DFT results

1. RhCo8 (space group I4/mmm, tetragonal), single copper impurity atom: DFT (r2SCAN) enthalpy of solution of Cu 0.31 eV, solution energy of Cu at the solubility limit 0.31 eV, ΔV_rel(Cu) -3.4 Å³, change in heat of solution ΔH_sol on going from the elemental reference to saturation 0.00 eV
2. AlRhV6 (space group Pm-3, cubic), single copper impurity atom: DFT (r2SCAN) enthalpy of solution of Cu -0.12 eV, solution energy of Cu at the solubility limit -0.12 eV, ΔV_rel(Cu) -3.0 Å³, change in heat of solution ΔH_sol on going from the elemental reference to saturation 0.00 eV
3. ScHf2ZrC2N2 (space group R-3m), dilute Cu solute: DFT (r2SCAN) enthalpy of solution of Cu 2.81 eV, solution energy of Cu at the solubility limit 2.81 eV, ΔV_rel(Cu) 0.5 Å³, change in heat of solution ΔH_sol on going from the elemental reference to saturation 0.00 eV
4. Zr2Ta2C3N (space group I4/mmm), dilute Cu solute: DFT (r2SCAN) enthalpy of solution of Cu 2.58 eV, solution energy of Cu at the solubility limit 2.58 eV, ΔV_rel(Cu) 1.5 Å³, change in heat of solution ΔH_sol on going from the elemental reference to saturation 0.00 eV